Simulation summary

Within rev-vdW-DF2 with spin-orbit coupling, a 6-layer WSe2 slab with layer registry AbA BcB CaC AbA CaC BcB, anions in capitals (stacking written from the bottom layer up, anion sites capitalized) (remark: not checked against measurements) is found to have a mean electrostatic potential at layer 2's atoms minus layer 1's (from the bottom) of -42.5 mV, a mean electrostatic potential at layer 3's atoms minus layer 2's (from the bottom) of -53.1 mV, a mean electrostatic potential at layer 4's atoms minus layer 3's (from the bottom) of -50.8 mV, a mean electrostatic potential at layer 5's atoms minus layer 4's (from the bottom) of 50.9 mV and a mean electrostatic potential at layer 6's atoms minus layer 5's (from the bottom) of 42.6 mV.
a 4-layer stack of WSi2N4 in AbBcBbA BcCaCcB CaAbAaC BcCaCcB stacking (stacking written from the bottom layer up, anion sites capitalized) was studied in rev-vdW-DF2 (remark: not checked against measurements), where its mean electrostatic potential at layer 2's atoms minus layer 1's (from the bottom) equals 140.5 mV, its mean electrostatic potential at layer 3's atoms minus layer 2's (from the bottom) equals 136.3 mV and its mean electrostatic potential at layer 4's atoms minus layer 3's (from the bottom) equals -137.2 mV.
a 5-layer stack of H-MoTe2 in AbA CaC AbA BcB CaC stacking (stacking written from the bottom layer up, anion sites capitalized) was studied in optB86b-vdW (remark: not checked against measurements), where its mean electrostatic potential at layer 2's atoms minus layer 1's (from the bottom) equals 60.7 mV, its mean electrostatic potential at layer 3's atoms minus layer 2's (from the bottom) equals -54.2 mV, its mean electrostatic potential at layer 4's atoms minus layer 3's (from the bottom) equals -57.2 mV and its mean electrostatic potential at layer 5's atoms minus layer 4's (from the bottom) equals -63.8 mV.
Within rev-vdW-DF2 with spin-orbit coupling, a 6-layer stack of BN in Ab Bc Ca Bc Ca Bc stacking (stacking written from the bottom layer up, anion sites capitalized) (remark: not checked against measurements) is found to have a mean electrostatic potential at layer 2's atoms minus layer 1's (from the bottom) of 163.0 mV, a mean electrostatic potential at layer 3's atoms minus layer 2's (from the bottom) of 137.3 mV, a mean electrostatic potential at layer 4's atoms minus layer 3's (from the bottom) of -130.7 mV, a mean electrostatic potential at layer 5's atoms minus layer 4's (from the bottom) of 128.8 mV and a mean electrostatic potential at layer 6's atoms minus layer 5's (from the bottom) of -157.2 mV.
Within rev-vdW-DF2 with spin-orbit coupling, an AbbA-BccB-CbbC-AccA-stacked 4-layer GaSe (stacking written from the bottom layer up, anion sites capitalized) (remark: not checked against measurements) is found to have a mean electrostatic potential at layer 2's atoms minus layer 1's (from the bottom) of -13.3 mV, a mean electrostatic potential at layer 3's atoms minus layer 2's (from the bottom) of 0.0 mV and a mean electrostatic potential at layer 4's atoms minus layer 3's (from the bottom) of 13.3 mV.